PET-OMat-S+D3(BJ) (machine-learned potential) run on rhombohedral ordered In0.5Al0.5P0.25As0.75 in R3m (remark: without LO-TO splitting) finished: maximum zone-center phonon frequency (no LO-TO splitting) = 368 cm-1
DFT-PBEsol run on MgPtGa3 in I4mm finished: lowest optical phonon frequency at Γ (imaginary shown as negative) = 87.28 cm-1
rVV10 run on AuSbS3 in Cmc21 finished: E_f = -0.22 eV per atom
DFT-PBEsol run on trigonal ZrTi2Pt3Si3 in P3m1, +2% isotropic strain within the (0001) plane (remark: without LO-TO splitting) finished: maximum zone-center phonon frequency (no LO-TO splitting) = 334 cm-1
PET-MAD-S 1.6+D3(BJ) (machine-learned potential) run on Fr2Li3I4Br in C2/m finished: isotropic shear modulus μ (Hill approximation) = 7.83 GPa, Young's modulus E in the Hill approximation = 19.95 GPa, highest Γ-point phonon frequency of the simulation cell = 312.2 cm-1, energy relative to the composition-weighted average of Fr2Li3I5 and Fr2Li3Br5 in their C2/m forms = -7.163 meV atom⁻¹, ν_VRH = 0.273, longitudinal wave velocity of the polycrystalline aggregate = 2.304 km s⁻¹
r2SCAN+D3(BJ) run on trigonal Hf2TiS3Se3 in P3m1 finished: E_f = -1.61 eV per atom
hybrid DFT (HSE06) run on In2Ga3P2As3 in Imm2 finished: calculated smallest valence-to-conduction band gap at the same k-point = 1.097 eV
DFT (r2SCAN) run on monoclinic ordered InAs0.25P0.25Sb0.5 in Cm finished: mean nearest-neighbour (NN) distance of arsenic for a coordination number of 4 = 2.660 angstrom, mean nearest-neighbour (NN) distance of phosphorus for a coordination number of 4 = 2.603 angstrom
DFT-PBEsol run on orthorhombic Ag2AsS3 in Imm2, -4.5% isotropic strain within the (100) plane finished: length of lattice vector a = 4.540 angstrom, b-axis length = 10.92 angstrom, lattice parameter c = 4.902 angstrom, crystal density = 5.286 g/cm³, mean nearest-neighbour (NN) spacing = 2.327 angstrom, smallest first-neighbour distance of arsenic = 2.216 angstrom
hybrid DFT (HSE06) run on Cd5HgSe2Te4 in C2 finished: calculated E_gap = 1.12 eV
BLYP run on orthorhombic B3N2P in Imm2 finished: B_0 = 235 GPa
EAM (force field) run on tetragonal PdNi2Al in P4/mmm, under 5 GPa pressure (remark: without LO-TO splitting) finished: maximum zone-center phonon frequency (no LO-TO splitting) = 323 cm-1
mBEEF run on orthorhombic V2PtSi2 in Immm, same cell size and shape as V2NiSi2 finished: electronic density of states near the Fermi level (within about 0.2 eV) = 0.482 states/eV per atom
vdW-DF3-opt2 run on monoclinic ordered Hg0.75Zn0.25Se0.25Te0.75 in Cm (remark: doubtful: it includes the strain energy of another functional's geometry) finished: E_f = -0.15 eV per atom
r2SCAN+D3(BJ) run on tetragonal TiMo2Sb in P42/mmc finished: E_f = -0.25 eV per atom
optB88-vdW run on Ru2Si in Fm-3m, at 8 GPa finished: V/N = 14.4 Å^3/atom